Relaxed structures from a DFT study of interstitial C near the interface of amorphous Al2O3 on amorphous InGaZn4O7

They can include metastable forms and reference structures, such as a clean host or a free molecule. Learned potentials proposed many of the starting structures, and made any amorphous part.

A periodic cell (Al104CGa22In22O310Zn88, charge +3, net moment 1 μB), relaxed in HSE06:
547
Lattice="11 11 0 -11 11 0 0 0 25.5228" pbc="T T T"
Zn 3.574 4.392 0.039
Al -7.373 12.36 0.014
Al 3.618 12.36 0.048
Zn 3.588 15.405 0.039
O -5.483 14.872 0.148
Zn 0.561 1.35 0.167
O -2.443 7.76 0.156
Zn 0.554 12.356 0.165
O 5.537 14.906 0.167
O -2.433 18.763 0.177
Al -0.317 4.592 0.337
Zn -5.905 8.639 0.347
Al -0.308 15.603 0.341
Zn 2.236 6.973 0.363
Zn -0.49 7.904 0.415
Zn 5.094 8.647 0.397
Zn 2.246 17.975 0.35
Zn -0.475 18.916 0.427
Ga -4.354 11.497 0.483
Ga 6.655 11.506 0.516
In -3.429 5.823 0.644
O -4.004 9.728 0.559
O 7.011 9.738 0.584
In -3.417 16.832 0.666
O -7.791 8.845 0.76
O 3.202 8.843 0.777
O 3.001 5.612 1.419
O -4.984 7.2 1.4
O 6.026 7.205 1.429
Zn -2.376 13.303 1.39
Zn 8.631 13.302 1.411
O 3.001 16.618 1.422
O -7.039 12.868 1.676
O 3.971 12.869 1.704
O -0.558 1.559 1.812
O -0.565 12.561 1.813
O -3.221 3.984 2.047
O -3.223 14.987 2.048
O -0.137 4.478 2.122
O 0.881 7.596 2.086
In -3.256 8.441 2.089
In 7.753 8.454 2.114
O -4.12 12.36 2.088
O 6.883 12.37 2.117
O -0.132 15.486 2.126
O 0.879 18.6 2.083
In -5.271 14.188 2.235
In 5.733 14.2 2.257
Zn 4.467 6.523 2.363
Zn 4.475 17.518 2.362
O -2.323 6.588 2.541
Zn 1.367 5.693 2.558
Zn -8.624 8.889 2.596
Zn 2.373 8.888 2.606
Zn 1.377 16.702 2.569
O -2.316 17.599 2.568
Zn -0.306 10.889 2.746
Zn 10.712 10.894 2.758
O -1.462 9.34 2.935
O -1.457 20.36 2.937
O -9.316 10.68 3.024
O 1.683 10.684 3.027
Ga -7.935 11.956 3.021
Ga 3.071 11.96 3.045
Zn 0.34 2.784 3.147
Zn 0.347 13.788 3.146
O -6.111 15.867 3.276
O 4.882 15.872 3.299
Zn -0.511 7.672 3.504
Zn -0.514 18.681 3.506
In -2.055 4.817 3.616
O -7.202 7.898 3.61
O 3.806 7.908 3.616
O -4.036 9.55 3.629
O 6.965 9.588 3.637
In -2.037 15.814 3.62
O 2.182 2.431 3.793
O -6.589 10.997 3.808
Zn -4.677 11.611 3.814
O 2.182 13.429 3.809
O 4.403 11.001 3.852
Zn 6.315 11.643 3.856
O -5.48 13.521 4.34
O 1.964 5.45 4.43
Zn -5.717 8.929 4.413
Zn 5.289 8.955 4.424
O 5.531 13.534 4.364
O 1.963 16.442 4.445
In 3.459 3.853 4.586
Ga -2.346 9.969 4.584
Ga 8.656 10.011 4.584
In 3.458 14.847 4.617
O -0.791 3.385 4.685
O -0.78 14.382 4.685
Zn -5.233 5.708 4.824
O 0.945 8.387 4.844
O -0.714 11.13 4.753
O 10.285 11.162 4.762
Zn -5.228 16.719 4.79
O 0.944 19.374 4.83
O -1.033 6.311 5.01
Zn 1.08 10.347 5.049
O -1.026 17.298 5.03
Zn 2.618 7.289 5.059
Zn -9.948 10.327 5.094
Zn 2.618 18.286 5.062
O -3.411 4.994 5.265
O -3.327 11.388 5.322
O -3.412 16.009 5.255
O 7.678 11.417 5.359
O 6.361 7.36 5.531
O -4.635 7.355 5.551
In 0.387 4.829 5.714
Zn -6.724 11.478 5.683
Zn 4.262 11.459 5.736
In 0.396 15.816 5.741
O -2.071 8.62 5.824
O -2.061 19.626 5.768
Ga -2.861 6.83 5.889
Zn -1.575 12.52 5.865
Zn 9.407 12.558 5.892
Ga -2.858 17.862 5.87
O -6.353 15.643 6.046
In -4.549 14.229 6.118
O 4.646 15.633 6.08
O -5.96 9.716 6.179
O 5.082 9.714 6.216
O -8.584 11.22 6.173
O 2.398 11.18 6.203
In 6.438 14.211 6.178
In -0.232 18.934 6.545
In -0.219 7.948 6.559
O 1.797 3.575 6.66
O 1.801 14.566 6.69
O 3.252 7.672 6.841
Zn -4.375 10.748 6.848
O 3.24 18.682 6.846
Zn 1.491 1.667 6.919
Zn 6.64 10.775 6.909
O -5.602 12.434 7.012
O 5.375 12.435 7.031
Zn 1.522 12.644 7.008
O -2.815 13.432 7.067
O 8.181 13.447 7.147
Zn -5.697 8.081 7.188
Zn 5.289 8.052 7.165
O 0.548 6.14 7.41
Zn -8.211 9.565 7.376
Zn 2.8 9.559 7.417
O 0.548 17.164 7.428
O 0.772 20.419 7.494
O -0.298 1.475 7.559
O 0.817 9.311 7.642
O -0.296 12.404 7.561
O -2.3 6.813 7.718
O -2.297 17.894 7.711
Zn 4.67 5.088 7.934
Zn 4.668 16.102 7.967
Zn 2.284 6.799 8.242
O -4.765 14.995 8.16
O 6.233 15.012 8.201
Zn 2.316 17.779 8.255
O -4.249 9.64 8.415
Zn -1.302 13.814 8.432
Zn -1.307 2.843 8.525
Ga 1.946 3.813 8.502
O -5.408 6.742 8.53
O 5.61 6.729 8.513
O 6.823 9.708 8.499
Zn -6.802 12.141 8.517
Ga 1.979 14.808 8.543
Zn 0.037 21.822 8.539
Zn 0.069 10.781 8.611
Zn 4.243 12.16 8.586
Zn -4.084 13.24 8.648
Zn -3.696 16.612 8.677
Zn -3.705 5.58 8.819
Zn 6.984 13.332 8.784
Zn -0.77 5.695 8.929
O -7.178 10.266 8.893
O 3.84 10.269 8.93
O -8.417 13.132 8.916
O 2.56 13.086 8.904
In -2.723 8.439 9.037
Zn -0.717 16.706 8.953
O 3.113 5.082 9.095
In 8.306 8.457 9.13
O 3.11 16.113 9.128
O -2.21 15.45 9.166
O 0.392 3.981 9.43
O -2.218 4.424 9.362
O 0.395 14.991 9.414
O -1.515 10.03 9.6
O 9.536 10.07 9.674
O 2.428 7.612 9.935
O -5.356 12.354 9.886
O 5.708 12.37 9.947
O 2.257 18.725 9.887
Zn -5.334 10.187 10.038
O -2.481 12.967 9.967
Zn 5.66 10.205 10.085
O 8.601 12.988 10.089
O -9.823 10.99 10.165
O -0.536 7.051 10.287
O 1.145 10.913 10.266
O -3.467 7.062 10.392
Zn -5.473 7.243 10.394
Zn 5.563 7.222 10.389
O -3.453 18.036 10.425
O -0.627 18.036 10.398
In -8.167 9.578 10.634
In 2.808 9.567 10.656
Ga -2.487 11.27 10.655
Ga 8.51 11.29 10.703
Ga -2.622 14.647 10.822
In -8.849 12.689 10.947
In 2.163 12.631 10.98
Ga -2.584 3.641 11.105
Zn 3.457 5.069 11.11
Ga 1.093 7.179 11.081
Ga 1.044 18.21 11.129
O -6.27 8.815 11.219
O 4.742 8.777 11.226
Zn -0.131 21.071 11.246
Zn -0.282 9.792 11.288
O -3.868 10.357 11.324
Zn 3.466 16.088 11.261
Zn 0.346 4.321 11.388
O 7.176 10.292 11.353
Ga -5.564 13.391 11.358
Ga 5.398 13.434 11.405
O -4.353 14.79 11.392
O 6.61 14.844 11.39
Zn 0.449 15.322 11.397
O 3.703 14.154 11.492
O -7.252 14.162 11.614
Zn -2.036 6.914 11.707
O -1.414 15.645 11.739
Zn -2.051 17.668 11.737
O -7.647 11.25 11.83
O 3.504 11.251 11.796
O -1.43 4.888 11.877
O 4.915 6.059 11.918
O -6.049 6.137 11.956
O 1.161 8.745 12.031
O 1.031 19.812 12.037
O 0.637 2.524 12.119
O 1.685 5.666 12.075
O -1.311 11.239 12.057
O 0.681 13.539 12.12
O 1.695 16.728 12.061
O 9.61 11.157 12.254
O -1.612 8.587 12.662
Zn -4.529 5.289 12.774
Zn 4.446 7.758 12.835
Zn -4.618 16.191 12.848
O -2.532 2.554 12.896
Zn -6.253 7.863 12.979
Zn -3.245 9.598 12.98
Zn 7.945 9.895 13.04
O -5.422 12.471 13.047
Ga -0.792 12.687 12.967
Ga -0.871 1.794 13.061
O 5.633 12.58 13.149
O -2.456 13.522 13.133
O -1.922 19.356 13.342
Al -6.97 11.509 13.401
Al 4.069 11.545 13.417
O -2.872 16.941 13.464
O -3.009 6.228 13.625
Zn -0.002 8.535 13.708
Zn -1.76 15.376 13.665
Zn 0.059 19.611 13.725
Zn -1.347 5.272 13.822
Zn -6.773 14.265 13.809
O 2.825 7.544 13.856
O 3.036 18.567 13.883
Al 1.954 6.03 13.961
O -4.594 8.427 14.094
Ga -3.92 12.988 14.123
Ga 7.09 13.427 14.114
Zn 4.275 14.267 14.06
Al 2.017 17.103 14.119
Zn 1.462 2.649 14.155
O -7.863 12.709 14.238
O 3.098 12.722 14.162
Zn 1.472 13.768 14.16
O 2.78 4.48 14.325
O 0.247 6.619 14.322
O -4.826 14.779 14.303
O 6.186 15.057 14.325
O 2.752 15.473 14.263
O 0.348 17.809 14.327
O -0.355 3.786 14.402
O -6.768 10.017 14.355
O 4.113 10.065 14.413
O 0.109 12.258 14.434
O 0.08 1.223 14.454
O -0.184 14.974 14.514
O 5.362 7.941 14.628
O -3.792 10.842 14.584
Al -2.54 18.267 14.611
O 7.091 10.256 14.736
O 1.285 20.712 14.832
Al 2.788 8.93 14.938
O 1.17 9.626 14.853
Al -3.415 7.341 14.966
Al -8.127 8.939 14.97
C 5.807 6.769 15.086
Al -5.196 9.833 15.242
Al 5.552 9.688 15.476
Al -10.683 10.979 15.595
Al 0.326 11.016 15.571
O -3.974 17.804 15.603
O 7.732 12.751 15.725
O -1.959 7.84 15.843
O 4.972 5.974 15.877
O -3.226 12.909 15.893
O 9.654 10.335 15.954
O -1.319 10.43 16.002
Al 8.018 11.038 16.016
Al -5.04 15.4 15.981
Al 5.928 15.776 16.043
O 4.39 16.672 16.023
O -1.601 18.622 16.043
Al -0.281 3.756 16.123
O 1.996 6.04 16.075
Al 0.291 6.68 16.131
Al -2.888 11.202 16.089
O 4.604 14.215 16.136
O 1.912 17.049 16.078
Al 0.255 17.803 16.125
Al 2.843 4.342 16.177
O -4.169 6.388 16.219
O -6.487 14.326 16.208
Al -0.076 14.903 16.225
Al 3.022 15.417 16.168
O 1.454 3.215 16.29
O 1.588 14.235 16.312
O -0.834 5.414 16.639
O 3.163 8.425 16.6
O -7.729 8.466 16.603
O -5.652 11.234 16.558
O -4.609 8.958 16.676
O 5.298 11.161 16.651
O -3.553 4.128 16.91
O 6.259 8.924 16.916
O -3.485 15.351 16.851
O -0.656 16.47 16.853
Al -1.269 8.95 16.982
O 0.347 8.187 17.091
O -10.179 11.524 17.109
O 0.916 11.533 17.06
Al 4.834 12.807 17.15
O 0.494 19.313 17.13
Al -1.128 19.97 17.064
O -1.178 2.833 17.235
Al -6.168 12.821 17.163
O -1.124 14 17.26
Al 3.474 6.617 17.412
Al 3.508 17.467 17.402
Al -2.455 5.377 17.532
Al 7.956 13.484 17.509
Al -2.962 13.662 17.523
Al 1.566 1.96 17.58
Al 1.64 12.979 17.563
Al -2.251 16.395 17.626
Al -4.591 7.481 17.771
O -3.286 10.983 17.799
O 7.728 11.043 17.779
O 3.207 4.821 17.87
Al 1.9 8.718 17.881
O -7.741 12.554 17.941
Al 2.058 19.698 17.873
Al -4.937 10.274 17.991
O 3.298 12.54 17.986
O 3.122 15.708 17.96
Al 6.438 7.655 18.1
Al 6.079 10.334 18.124
O -4.809 13.533 18.144
O 6.174 13.362 18.218
O -5.961 6.558 18.419
O -3.222 6.619 18.548
O 5.009 6.687 18.458
O -3.219 17.609 18.461
O 2.404 7.245 18.651
O -1.492 9.445 18.674
O 2.48 18.216 18.653
O -1.519 20.45 18.708
O 1.103 3.017 18.899
O -8.716 10.076 18.889
O 2.243 10.082 18.884
O 1.1 13.933 18.944
O -2.182 12.91 19.046
Al -0.823 3.099 19.11
O -1.835 4.596 19.084
O -5.094 8.849 19.051
O 8.784 12.921 19.111
Al -0.77 14.076 19.137
Al -2.06 11.147 19.247
O -1.873 15.56 19.176
O 6.086 8.93 19.302
Al 8.956 11.169 19.289
O -5.871 11.256 19.305
Al -7.641 11.402 19.302
Al 3.341 11.395 19.33
Al 2.544 4.258 19.448
O 5.095 11.192 19.427
Al 2.537 15.19 19.508
Al -5.257 14.154 19.725
Al 5.753 14.108 19.751
O -4.54 4.71 20.05
O -4.563 15.762 20.045
O 1.155 5.32 20.055
Al -2.82 5.647 20.143
Al -5.805 5.947 20.063
Al 5.161 5.98 20.096
Al -0.99 8.527 20.074
O 3.951 14.096 20.128
O -7.055 14.152 20.063
O 1.147 16.293 20.075
Al -0.985 19.532 20.105
O 0.739 8.445 20.154
Al -2.857 16.632 20.202
O 0.738 19.424 20.172
O -0.326 11.274 20.278
O 10.684 11.268 20.272
Al 2.043 17.963 20.344
Al 2.014 6.997 20.36
Al -9.797 10.16 20.449
O -1.772 18.06 20.45
O -1.668 7.019 20.455
Al 1.176 10.18 20.46
O 3.553 5.605 20.62
Al -5.973 8.655 20.573
O -3.235 10.832 20.565
O 7.77 10.844 20.6
O 3.584 16.579 20.643
Al 5.034 8.678 20.692
O -8.564 11.482 20.809
O 2.43 11.458 20.84
O -0.442 3.037 20.928
Al -4.873 11.396 20.895
O -7.694 8.348 20.992
O 3.307 8.357 21.012
Al 6.133 11.386 20.989
O -0.456 14.036 20.962
O -5.104 13.127 21.138
O -5.145 7.178 21.176
O 5.844 7.162 21.226
O 5.92 13.115 21.198
Al 0.602 4.365 21.407
Al 0.594 15.365 21.438
O -5.727 10.028 21.625
Al -0.241 1.443 21.68
O -1.471 9.202 21.651
O 5.279 10.024 21.738
Al -0.245 12.437 21.695
O -1.466 20.209 21.676
Al -6.784 13.678 21.838
Al 4.252 13.652 21.878
O 2.225 3.765 22.035
O -2.61 5.559 22.012
O -2.614 16.564 22.041
O 1.834 6.649 22.146
O 2.205 14.761 22.056
O 1.843 17.636 22.141
Al -1.97 7.306 22.183
Al -2.584 10.501 22.226
Al -1.987 18.319 22.205
Al 8.43 10.512 22.257
O -10.049 10.109 22.371
O 0.941 10.097 22.383
Al 3.284 5.355 22.522
O -1.762 12.141 22.53
O 9.255 12.151 22.547
Al 3.295 16.348 22.517
Al 2.344 11.343 22.627
Al -8.649 11.353 22.603
Al -8.017 8.076 22.753
Al 2.964 8.085 22.779
O -7.037 12.182 22.763
O 3.959 12.168 22.809
O -6.279 15.119 22.801
O 4.715 15.101 22.837
O 1.068 1.649 22.944
O -0.192 4.811 22.946
O -4.172 11.354 22.949
O -3.365 7.946 22.992
O 7.623 7.949 23.026
O 6.844 11.356 22.991
O 1.061 12.635 22.971
O -0.203 15.821 22.966
Al -5.02 7.227 23.069
Al 5.97 7.226 23.129
O -6.781 6.84 23.161
O 4.204 6.845 23.177
Al -2.031 4.598 23.331
O -0.566 7.499 23.271
O -0.56 18.5 23.263
Al -0.391 9.318 23.382
Al -5.939 10.579 23.367
Al 5.048 10.579 23.441
O -3.436 14.398 23.392
O 7.569 14.401 23.399
Al -2.027 15.591 23.351
Al -0.376 20.319 23.38
O -7.739 9.865 23.477
O 3.244 9.859 23.515
Al -3.105 12.677 23.535
Al 7.91 12.688 23.556
Al 0.813 6.359 23.655
Al 0.823 17.365 23.651
Al 1.641 3.291 23.773
Al 1.652 14.291 23.789
O -2.046 9.959 23.892
O 8.968 9.959 23.913
Al -4.954 15.224 23.995
Al 6.055 15.234 24
O 2.276 5.103 24.083
O -5.242 8.887 24.061
O 5.751 8.876 24.116
O 2.286 16.106 24.092
O -4.454 5.895 24.2
O 1.92 7.879 24.228
O -4.467 16.885 24.231
O 1.937 18.883 24.209
Al -3.304 8.891 24.54
Al 7.705 8.901 24.57
O -7.985 13.751 24.75
O 3.014 13.751 24.783
Al -8.874 9.582 24.997
Al 2.108 9.581 25.023
O 0.395 3.18 25.1
O -1.917 4.755 25.111
O 0.287 9.549 25.094
O -5.946 11.423 25.06
O 5.05 11.418 25.11
O 0.394 14.187 25.105
O -1.919 15.752 25.128
O 0.304 20.547 25.085
O -2.99 12.477 25.253
O 8.012 12.485 25.274
O 0.343 6.155 25.421
O 0.347 17.165 25.417
O -8.818 11.333 25.479
O 2.174 11.331 25.512
